Calculated properties

Compound & System & Theory & Remark & Result \\
\hline
H-containing amorphous SiBCN (8 at.% H, simulated as Si$_{28}$B$_{24}$N$_{54}$C$_8$H$_{10}$) & one H2O molecule, guest stationary in the most stable position of one cell, its centre 2.28 Å from the nearest atom of the empty glass, nearest guest–host pair O–Si at 2.20 Å & r2SCAN+rVV10 & the glass is a bond-switching model; for the intact gas, which may also react with the glass & harmonic wavenumber of the guest with the glass held still (7th highest mode) 230 cm-1; harmonic wavenumber of the guest with the glass held still (8th highest mode) 180 cm-1; harmonic wavenumber of the guest with the glass held still (9th highest mode) 150 cm-1 \\
vitreous SiO$_2$ & one H2 molecule, TS geometry at one supercell's bottleneck, ringed by 6 Si and 6 O atoms and centred 2.3 Å from the nearest atom of the empty host, with a closest H–O contact of 2.42 Å & r2SCAN+rVV10 & a learned potential made the glass & harmonic wavenumber of the guest with the glass held still (highest mode) 4460 cm-1; harmonic wavenumber of the guest with the glass held still (2nd highest mode) 650 cm-1; harmonic wavenumber of the guest with the glass held still (3rd highest mode) 570 cm-1; harmonic wavenumber of the guest with the glass held still (4th highest mode) 430 cm-1; harmonic wavenumber of the guest with the glass held still (5th highest mode) 270 cm-1 \\
hydrogenated amorphous carbon (a-C:H, 36 at.% H, C$_{96}$H$_{54}$ cell) & one CH4 molecule, transition-state geometry, bottleneck of one simulation cell, centered 1.65 Å from the nearest atom of the unperturbed host, shortest guest–host contact 1.74 Å (H···H) & r2SCAN+rVV10 & the glass is a bond-switching model & harmonic wavenumber of the guest with the glass held still (13th highest mode) 310 cm-1; harmonic wavenumber of the guest with the glass held still (14th highest mode) 190 cm-1 \\
H-containing amorphous SiOCN (11 at.% H, simulated as Si$_{40}$O$_{40}$N$_{18}$C$_{10}$H$_{14}$) & one CO2 molecule, at one cell's bottleneck, in a ring of 8 Si, 1 C, 1 N and 6 O atoms, centred 1.93 Å from the nearest atom of the undisturbed glass, closest contact O to O 2.40 Å, at the transition state & r2SCAN+rVV10 & the glass is a bond-switching model; for the intact gas, which may also react with the glass & harmonic wavenumber of the guest with the glass held still (7th highest mode) 180 cm-1; harmonic wavenumber of the guest with the glass held still (8th highest mode) 150 cm-1 \\
porous organosilicate glass (SiCOH) with two methyl groups to three Si (modelled as Si27C18O45H54) & one CH4 molecule, at one cell's bottleneck, centred 2.71 Å from the nearest atom of the undisturbed glass, closest contact H to H 2.41 Å, at the transition state & r2SCAN+rVV10 & the glass is a bond-switching model; the gas only turns or shifts at the saddle; one of the path's saddles is unconfirmed, so the barrier may be too low; a lower path may be missing & harmonic wavenumber of the guest with the glass held still (highest mode) 3150 cm-1; harmonic wavenumber of the guest with the glass held still (2nd highest mode) 3140 cm-1; harmonic wavenumber of the guest with the glass held still (3rd highest mode) 3130 cm-1; harmonic wavenumber of the guest with the glass held still (4th highest mode) 3020 cm-1; harmonic wavenumber of the guest with the glass held still (5th highest mode) 1550 cm-1; harmonic wavenumber of the guest with the glass held still (6th highest mode) 1550 cm-1 \\
glassy phosphosilicate network of composition Si$_{32}$P$_4$O$_{74}$ with 0.125 P atoms per Si & one NO molecule, guest stationary in the most stable position of one cell, its centre 2.89 Å from the nearest atom of the empty glass, nearest guest–host pair N–O at 2.70 Å & r2SCAN+rVV10 & the glass is a bond-switching model; the search can miss sites where the gas takes an electron or reacts & harmonic wavenumber of the guest with the glass held still (highest mode) 1970 cm-1; harmonic wavenumber of the guest with the glass held still (2nd highest mode) 210 cm-1; harmonic wavenumber of the guest with the glass held still (3rd highest mode) 130 cm-1; harmonic wavenumber of the guest with the glass held still (4th highest mode) 110 cm-1; harmonic wavenumber of the guest with the glass held still (5th highest mode) 100 cm-1; harmonic wavenumber of the guest with the glass held still (6th highest mode) 60 cm-1 \\
vitreous Al$_2$SiO$_5$ & one He atom, guest stationary in the most stable position of one cell, its centre 2.5 Å from the nearest atom of the empty glass, nearest guest–host pair He–O at 2.65 Å & r2SCAN+rVV10 & a learned potential made the glass; bonds of the glass change; counted from a lower form of the glass & harmonic wavenumber of the guest with the glass held still (highest mode) 290 cm-1; harmonic wavenumber of the guest with the glass held still (2nd highest mode) 210 cm-1; harmonic wavenumber of the guest with the glass held still (3rd highest mode) 130 cm-1 \\
amorphous Si4O5N2 & one H2 molecule, at one cell's lowest site, centred 3.17 Å from the nearest atom of the undisturbed glass, closest contact H to O 2.89 Å, at rest & r2SCAN+rVV10 & a learned potential made the glass & harmonic wavenumber of the guest with the glass held still (highest mode) 4340 cm-1; harmonic wavenumber of the guest with the glass held still (2nd highest mode) 230 cm-1; harmonic wavenumber of the guest with the glass held still (3rd highest mode) 180 cm-1; harmonic wavenumber of the guest with the glass held still (4th highest mode) 160 cm-1 \\
Si$_{46}$N$_{32}$C$_{26}$H$_{28}$ model of a-SiCN:H at 21 at% H & one CO molecule, guest stationary in the most stable position of one cell, its centre 2.16 Å from the nearest atom of the empty glass, nearest guest–host pair O–H at 2.48 Å & r2SCAN+rVV10 & the glass is a bond-switching model; bonds of the glass change; for the intact gas, which may also react with the glass; counted from a lower form of the glass & harmonic wavenumber of the guest with the glass held still (highest mode) 2150 cm-1; harmonic wavenumber of the guest with the glass held still (2nd highest mode) 150 cm-1; harmonic wavenumber of the guest with the glass held still (3rd highest mode) 130 cm-1; harmonic wavenumber of the guest with the glass held still (4th highest mode) 110 cm-1; harmonic wavenumber of the guest with the glass held still (5th highest mode) 90 cm-1; harmonic wavenumber of the guest with the glass held still (6th highest mode) 50 cm-1 \\
vitreous Al$_2$O$_3$ & one He atom, TS geometry at one supercell's bottleneck, ringed by 4 Al and 4 O atoms and centred 1.82 Å from the nearest atom of the empty host, with a closest He–O contact of 1.96 Å & r2SCAN+rVV10 & a learned potential made the glass & harmonic wavenumber of the guest with the glass held still (highest mode) 860 cm-1; harmonic wavenumber of the guest with the glass held still (2nd highest mode) 740 cm-1 \\
hydrogenated amorphous silicon (a-Si:H) containing 10% hydrogen (H$_{12}$Si$_{108}$ supercell) & one CH4 molecule, lowest-energy interstitial site of one cell, centre 2.25 Å from the nearest pristine host atom, shortest nonbonded contact H···H 2.07 Å, static configuration & r2SCAN+rVV10 & a learned potential made the glass & harmonic wavenumber of the guest with the glass held still (7th highest mode) 1310 cm-1; harmonic wavenumber of the guest with the glass held still (8th highest mode) 1300 cm-1; harmonic wavenumber of the guest with the glass held still (9th highest mode) 1290 cm-1; harmonic wavenumber of the guest with the glass held still (10th highest mode) 360 cm-1; harmonic wavenumber of the guest with the glass held still (11th highest mode) 300 cm-1; harmonic wavenumber of the guest with the glass held still (12th highest mode) 230 cm-1 \\
hydrogenated amorphous silicon carbonitride (SiCN:H) with 39% H (modelled as Si36N22C28H54) & one NH3 molecule, at one cell's bottleneck, centred 1.88 Å from the nearest atom of the undisturbed glass, closest contact H to H 1.65 Å, at the transition state & r2SCAN+rVV10 & the glass is a bond-switching model; a lower path may be missing & harmonic wavenumber of the guest with the glass held still (highest mode) 3600 cm-1; harmonic wavenumber of the guest with the glass held still (2nd highest mode) 3560 cm-1; harmonic wavenumber of the guest with the glass held still (3rd highest mode) 3390 cm-1; harmonic wavenumber of the guest with the glass held still (4th highest mode) 1640 cm-1; harmonic wavenumber of the guest with the glass held still (5th highest mode) 1630 cm-1; harmonic wavenumber of the guest with the glass held still (6th highest mode) 1040 cm-1 \\
amorphous silicon oxycarbide with 9% C and no H (modelled as Si42C10O64) & one HCl molecule, at one cell's lowest site, centred 3.26 Å from the nearest atom of the undisturbed glass, closest contact H to O 2.03 Å, at rest & r2SCAN+rVV10 & the glass is a bond-switching model; for the intact gas, which may also react with the glass & harmonic wavenumber of the guest with the glass held still (highest mode) 2780 cm-1; harmonic wavenumber of the guest with the glass held still (2nd highest mode) 400 cm-1; harmonic wavenumber of the guest with the glass held still (3rd highest mode) 300 cm-1; harmonic wavenumber of the guest with the glass held still (4th highest mode) 80 cm-1; harmonic wavenumber of the guest with the glass held still (5th highest mode) 60 cm-1; harmonic wavenumber of the guest with the glass held still (6th highest mode) 50 cm-1 \\
vitreous Si$_2$N$_2$O & one H2O molecule, bottleneck in one glass cell, saddle-point geometry, ring composition 7 Si + 6 N + 1 O, center-to-nearest-atom distance 0.96 Å in the unperturbed host, shortest contact r(H···O) = 1.38 Å & r2SCAN+rVV10 & a learned potential made the glass; for the intact gas, which may also react with the glass & harmonic wavenumber of the guest with the glass held still (7th highest mode) 620 cm-1; harmonic wavenumber of the guest with the glass held still (8th highest mode) 390 cm-1 \\
Si$_{40}$C$_{44}$H$_{60}$ model of a-SiC:H at 42 at% H & one H2O molecule, lowest-energy interstitial site of one cell, centre 2.52 Å from the nearest pristine host atom, shortest nonbonded contact H···H 1.72 Å, static configuration & r2SCAN+rVV10 & the glass is a bond-switching model & harmonic wavenumber of the guest with the glass held still (7th highest mode) 150 cm-1; harmonic wavenumber of the guest with the glass held still (8th highest mode) 90 cm-1; harmonic wavenumber of the guest with the glass held still (9th highest mode) 50 cm-1 \\
low-k organosilicate glass (SiCOH) with a 1:3 CH3:Si ratio (Si$_{30}$C$_{10}$O$_{55}$H$_{30}$ supercell) & one HF molecule, guest stationary in the most stable position of one cell, its centre 2.27 Å from the nearest atom of the empty glass, nearest guest–host pair H–O at 1.67 Å & r2SCAN+rVV10 & the glass is a bond-switching model & harmonic wavenumber of the guest with the glass held still (highest mode) 3480 cm-1; harmonic wavenumber of the guest with the glass held still (2nd highest mode) 750 cm-1; harmonic wavenumber of the guest with the glass held still (3rd highest mode) 710 cm-1; harmonic wavenumber of the guest with the glass held still (4th highest mode) 190 cm-1; harmonic wavenumber of the guest with the glass held still (5th highest mode) 120 cm-1; harmonic wavenumber of the guest with the glass held still (6th highest mode) 70 cm-1 \\
FSG (SiOF) with 7 at.% F (modeled as Si$_{36}$F$_8$O$_{68}$) & one Ar atom, TS geometry at one supercell's bottleneck, ringed by 8 Si and 8 O atoms and centred 2.44 Å from the nearest atom of the empty host, with a closest Ar–O contact of 2.76 Å & r2SCAN+rVV10 & the glass is a bond-switching model & harmonic wavenumber of the guest with the glass held still (highest mode) 210 cm-1; harmonic wavenumber of the guest with the glass held still (2nd highest mode) 100 cm-1 \\
amorphous Si3N4 & one He atom, at one cell's bottleneck, in a ring of 4 Si and 4 N atoms, centred 1.39 Å from the nearest atom of the undisturbed glass, closest contact He to N 2.04 Å, at the transition state & r2SCAN+rVV10 & a learned potential made the glass & harmonic wavenumber of the guest with the glass held still (highest mode) 960 cm-1; harmonic wavenumber of the guest with the glass held still (2nd highest mode) 550 cm-1 \\
amorphous SiN:H network in which H makes up 20% of the atoms (Si$_{44}$N$_{62}$H$_{26}$ cell) & one H2 molecule, TS geometry at one supercell's bottleneck, ringed by 8 Si and 8 N atoms and centred 1.86 Å from the nearest atom of the empty host, with a closest H–N contact of 1.91 Å & r2SCAN+rVV10 & the glass is a bond-switching model & harmonic wavenumber of the guest with the glass held still (highest mode) 4340 cm-1; harmonic wavenumber of the guest with the glass held still (2nd highest mode) 840 cm-1; harmonic wavenumber of the guest with the glass held still (3rd highest mode) 650 cm-1; harmonic wavenumber of the guest with the glass held still (4th highest mode) 620 cm-1; harmonic wavenumber of the guest with the glass held still (5th highest mode) 490 cm-1 \\
amorphous carbon-doped silicon oxide (SiCOH) with a methyl/Si molar ratio of unity (represented by Si$_{22}$C$_{22}$O$_{33}$H$_{66}$) & one NH3 molecule, transition-state geometry, bottleneck of one simulation cell, centered 1.51 Å from the nearest atom of the unperturbed host, shortest guest–host contact 2.10 Å (H···H) & r2SCAN+rVV10 & the glass is a bond-switching model; one of the path's saddles is unconfirmed, so the barrier may be too low & harmonic wavenumber of the guest with the glass held still (7th highest mode) 280 cm-1; harmonic wavenumber of the guest with the glass held still (8th highest mode) 160 cm-1; harmonic wavenumber of the guest with the glass held still (9th highest mode) 140 cm-1; harmonic wavenumber of the guest with the glass held still (10th highest mode) 120 cm-1; harmonic wavenumber of the guest with the glass held still (11th highest mode) 100 cm-1 \\
amorphous Nb2O5 & one Ar atom, at one cell's lowest site, centred 2.89 Å from the nearest atom of the undisturbed glass, closest contact Ar to O 2.95 Å, at rest & r2SCAN+rVV10 & a learned potential made the glass & harmonic wavenumber of the guest with the glass held still (highest mode) 120 cm-1; harmonic wavenumber of the guest with the glass held still (2nd highest mode) 90 cm-1; harmonic wavenumber of the guest with the glass held still (3rd highest mode) 50 cm-1 \\
glassy SiO_x at x = 1.5 (Si$_{44}$O$_{66}$ structural model) & one H2 molecule, guest stationary in the most stable position of one cell, its centre 3.02 Å from the nearest atom of the empty glass, nearest guest–host pair H–O at 2.67 Å & r2SCAN+rVV10 & the glass is a bond-switching model & harmonic wavenumber of the guest with the glass held still (highest mode) 4340 cm-1; harmonic wavenumber of the guest with the glass held still (2nd highest mode) 300 cm-1; harmonic wavenumber of the guest with the glass held still (3rd highest mode) 220 cm-1; harmonic wavenumber of the guest with the glass held still (4th highest mode) 190 cm-1; harmonic wavenumber of the guest with the glass held still (5th highest mode) 140 cm-1 \\
organosilicate glass (SiCOH) with CH2 as a quarter of its bridges (modelled as Si32C16O48H32) & one Kr atom, at one cell's bottleneck, in a ring of 8 Si, 2 C and 6 O atoms, centred 1.7 Å from the nearest atom of the undisturbed glass, closest contact Kr to H 2.77 Å, at the transition state & r2SCAN+rVV10 & the glass is a bond-switching model & harmonic wavenumber of the guest with the glass held still (highest mode) 150 cm-1; harmonic wavenumber of the guest with the glass held still (2nd highest mode) 80 cm-1 \\
BPSG (Si$_{28}$B$_6$P$_4$O$_{75}$ model, Si:B:P = 14:3:2) & one CH4 molecule, guest stationary in the most stable position of one cell, its centre 2.88 Å from the nearest atom of the empty glass, nearest guest–host pair H–O at 2.61 Å & r2SCAN+rVV10 & the glass is a bond-switching model & harmonic wavenumber of the guest with the glass held still (7th highest mode) 1320 cm-1; harmonic wavenumber of the guest with the glass held still (8th highest mode) 1310 cm-1; harmonic wavenumber of the guest with the glass held still (9th highest mode) 1300 cm-1; harmonic wavenumber of the guest with the glass held still (10th highest mode) 270 cm-1; harmonic wavenumber of the guest with the glass held still (11th highest mode) 240 cm-1; harmonic wavenumber of the guest with the glass held still (12th highest mode) 160 cm-1 \\